[rev-vdW-DF2] dissociation of adsorbed Si2H6 into 2 adsorbed SiH3 on Si-terminated PtSi(011) (lattice parameters b < a < c): stretched Si–Si distance of the dissociating bond in the transition state = 2.54 Å, abs(ν_imag) at the TS, rigid slab = 207 cm⁻¹, net charge on the adsorbate at the saddle point (Bader partitioning) = 0.14 e, zero-point energy correction to the forward activation energy = -0.04 eV
[rev-vdW-DF2] the reaction SiH3SiHSiH3* → SiH3SiH* + SiH3* on Si-terminated NiSi2(111): stretched Si–Si distance of the dissociating bond in the transition state = 2.51 Å, abs(ν_imag) at the TS, rigid slab = 84 cm⁻¹, net charge on the adsorbate at the saddle point (Bader partitioning) = 0.11 e, zero-point energy correction to the forward activation energy = -0.02 eV
[rev-vdW-DF2] reaction SiCl2SiCl3* → SiCl3* + SiCl2* on Si-terminated tetragonal MoSi2(112) precovered with 7.3 N per nm², lateral cell area: 1.24 nm² (remark: the layer has a lower arrangement that the search missed; the surface itself rearranges; may include a further rebuilding of the surface; a lower path, on which other bonds change too, may exist): stretched Si–Si distance of the dissociating bond in the transition state = 2.96 Å, abs(ν_imag) at the TS, rigid slab = 57 cm⁻¹, net charge on the adsorbate at the saddle point (Bader partitioning) = -0.23 e, zero-point energy correction to the forward activation energy = -0.03 eV
[rev-vdW-DF2] surface reaction cyclo[SiSiSi](ads) → SiSiSi(ads) on Ru(0001): stretched Si–Si distance of the dissociating bond in the transition state = 3.68 Å, abs(ν_imag) at the TS, rigid slab = 67 cm⁻¹, net charge on the adsorbate at the saddle point (Bader partitioning) = 1.05 e, zero-point energy correction to the forward activation energy = -0.01 eV
[rev-vdW-DF2] elementary step Si3H8* + * → SiH3SiH2* + SiH3* on Si-terminated TaSi2(10-12) (remark: the barrier may be too low, as DFT didn't follow the whole path; it probably has a faster way to split; an earlier saddle may be higher): stretched Si–Si distance of the dissociating bond in the transition state = 3.52 Å, abs(ν_imag) at the TS, rigid slab = 107 cm⁻¹, net charge on the adsorbate at the saddle point (Bader partitioning) = -0.83 e, zero-point energy correction to the forward activation energy = -0.06 eV
[rev-vdW-DF2] dissociation of adsorbed Si2H6 into 2 adsorbed SiH3 on Mo(111) (remark: it probably has a faster way to split): stretched Si–Si distance of the dissociating bond in the transition state = 2.40 Å, abs(ν_imag) at the TS, rigid slab = 76 cm⁻¹, net charge on the adsorbate at the saddle point (Bader partitioning) = -0.84 e, zero-point energy correction to the forward activation energy = -0.02 eV
[rev-vdW-DF2] the reaction SiH3SiH2* → SiH3* + SiH2* on Ni/Si-terminated NiSi(111) (remark: the saddle has no imaginary mode on a rigid slab; an earlier saddle may be higher): stretched Si–Si distance of the dissociating bond in the transition state = 3.02 Å, net charge on the adsorbate at the saddle point (Bader partitioning) = 0.08 e, zero-point energy correction to the forward activation energy = -0.03 eV
[rev-vdW-DF2] elementary step SiH3SiH2SiH2* + * → SiH2SiH2* + SiH3* on Si-terminated NbSi2(10-12): stretched Si–Si distance of the dissociating bond in the transition state = 2.66 Å, abs(ν_imag) at the TS, rigid slab = 58 cm⁻¹, net charge on the adsorbate at the saddle point (Bader partitioning) = -0.81 e, zero-point energy correction to the forward activation energy = -0.03 eV
[rev-vdW-DF2] dissociation step *SiH3SiH2 → *SiH3 + *SiH2 on the (110) facet of CoSi2 terminated by both Co and Si (remark: the barrier may be far too high, as the path may not begin at the reactant's lowest pose; an earlier saddle may be higher): stretched Si–Si distance of the dissociating bond in the transition state = 3.38 Å, abs(ν_imag) at the TS, rigid slab = 93 cm⁻¹, net charge on the adsorbate at the saddle point (Bader partitioning) = 0.28 e, zero-point energy correction to the forward activation energy = 0.03 eV
[rev-vdW-DF2] the reaction Si2* → 2 Si* on Si-terminated tetragonal WSi2(112) (remark: the saddle has no imaginary mode on a rigid slab; the surface itself rearranges): stretched Si–Si distance of the dissociating bond in the transition state = 3.15 Å, net charge on the adsorbate at the saddle point (Bader partitioning) = 0.18 e, zero-point energy correction to the forward activation energy = -0.02 eV
[rev-vdW-DF2] elementary step SiH3SiH2SiH2* + * → SiH3SiH2* + SiH2* on Si-terminated Mo5Si3(110): stretched Si–Si distance of the dissociating bond in the transition state = 3.24 Å, abs(ν_imag) at the TS, rigid slab = 17 cm⁻¹, net charge on the adsorbate at the saddle point (Bader partitioning) = -0.55 e, zero-point energy correction to the forward activation energy = -0.01 eV
[rev-vdW-DF2] dissociation of adsorbed Si2H6 into 2 adsorbed SiH3 on Cu(111) (remark: it probably has a faster way to split): stretched Si–Si distance of the dissociating bond in the transition state = 3.61 Å, abs(ν_imag) at the TS, rigid slab = 78 cm⁻¹, net charge on the adsorbate at the saddle point (Bader partitioning) = -0.07 e, zero-point energy correction to the forward activation energy = -0.02 eV
[rev-vdW-DF2] the reaction Si3H8* → SiH3SiH2* + SiH3* on Sc/Si-terminated ScSi(010) (axes c < a < b) (remark: it probably has a faster way to split): stretched Si–Si distance of the dissociating bond in the transition state = 3.32 Å, abs(ν_imag) at the TS, rigid slab = 53 cm⁻¹, net charge on the adsorbate at the saddle point (Bader partitioning) = -1.59 e, zero-point energy correction to the forward activation energy = 0.00 eV
[rev-vdW-DF2] reaction Si2H6* → 2 SiH3* on Ni-terminated δ-Ni2Si(100) (axes b < a < c) (remark: an earlier saddle may be higher; it probably has a faster way to split): stretched Si–Si distance of the dissociating bond in the transition state = 3.29 Å, abs(ν_imag) at the TS, rigid slab = 172 cm⁻¹, net charge on the adsorbate at the saddle point (Bader partitioning) = 0.15 e, zero-point energy correction to the forward activation energy = 0.04 eV
[rev-vdW-DF2] SiCl2SiCl3(ads) → SiCl3(ads) + SiCl2(ads) on TiSi(210) (Si termination, cell axes b < c < a) (remark: an earlier saddle may be higher): stretched Si–Si distance of the dissociating bond in the transition state = 3.47 Å, abs(ν_imag) at the TS, rigid slab = 16 cm⁻¹, net charge on the adsorbate at the saddle point (Bader partitioning) = -1.32 e, zero-point energy correction to the forward activation energy = -0.03 eV